Computed values

r²SCAN run on Ta2Si in contact with AlGaN2(0001) finished: interface energy = 1.68 J/m²
r2SCAN+rVV10 with HSE06 band edges run on single-layer HfSe2 supported on HfSiS (remark: this method failed a lab check: a barrier's change between two contacts, against spectra) finished: electron barrier = 0.251 eV, hole barrier = 0.885 eV
r2SCAN+rVV10 with HSE06 band edges run on BaS(100) with a cubic TaN(100) overlayer (remark: this method failed a lab check: a barrier's change between two metals on one substrate) finished: electron barrier = 0.11 eV, hole barrier = 2.95 eV
r2SCAN+rVV10 run on TiN(001)/IrSi(010) interface finished: work of separation = 2.20 J/m², work of adhesion (at most twice the metal's surface energy) = 2.20 J/m², contact angle = 77 degrees, spacing = 2.07 Å
r²SCAN run on Ni2Si in contact with Si(001), with segregated Zn finished: interface energy = 1.24 J/m²
r2SCAN+rVV10 with HSE06 band edges run on BaSrTi2O6(100) [perovskite (110)] on Ga2Se3(010) finished: valence offset (film less substrate) = -2.76 eV, conduction offset (film less substrate) = -1.51 eV
r2SCAN+rVV10 with HSE06 band edges run on I-42d AgInSe2(103) on I-42d AgInS2(103), fit 3 (remark: not checked against measurements) finished: valence offset (film less substrate) = 0.36 eV, conduction offset (film less substrate) = -0.21 eV
r2SCAN+rVV10 with HSE06 band edges run on BaO(100) on V2Se9(110) finished: valence offset (film less substrate) = -0.06 eV, conduction offset (film less substrate) = 1.64 eV
r²SCAN run on a-ZrO2 covered by La (remark: a learned potential made the glass) finished: work function of the parted electrode = 2.820 eV
r2SCAN+rVV10 with HSE06 band edges run on Gd3GaO6(110) with a ThP(100) overlayer (remark: this method failed a lab check: a barrier's change between two metals on one substrate; 4f levels left out) finished: electron barrier = 0.97 eV, hole barrier = 4.35 eV
r2SCAN+rVV10 with HSE06 band edges run on AlInAs2(100) [zincblende (110)] on LiAlSi(110) finished: valence offset (film less substrate) = -0.86 eV, conduction offset (film less substrate) = 0.07 eV
r2SCAN+rVV10 run on Fdd2 PdF4(110) on P42/nmc ZrO2(101) finished: work of separation = 1.21 J/m², shortest distance across = 2.16 Å, interface dipole = 2.07 eV